First-principles data

Within DFT-r2SCAN, InNi4Tb in F-43m (remark: 4f moments left out) is found to have a magnetic moment of 0.00 Bohr magnetons per atom.
Within DFT-r2SCAN, YSc2Si2 in I4/mmm is found to have a B0 of 84 GPa.
Within r²SCAN+rVV10, the Bi3SrBa6KTe3 (21-31) surface in R3 (remark: may be polar) is found to have a surface energy of 0.62 J/m².
gamma-Si3N4 was studied in r²SCAN+rVV10, where its magnetic moment equals 0.00 Bohr magnetons per atom.
Within r²SCAN+rVV10, ZrYGe2 in Amm2 is found to have a modulus of rigidity (G) of 64 GPa and an elastic modulus of 161 GPa.
Al in Fm-3m was studied in DFT-r2SCAN, where its formation energy equals 0.00 eV per atom.
HgAg2GeTeSe3 in Cm was studied in the study of doping limits (r²SCAN+rVV10, against HSE06's band edges), where its depth of the n-type pinning level below the bottom of the conduction band equals -0.11 eV and its p-type pinning energy relative to the VBM equals 0.14 eV.
Bi2O3 in P-421c was studied in the study of doping limits (r²SCAN, against HSE06's band edges), where its depth of the n-type pinning level below the bottom of the conduction band equals 0.03 eV.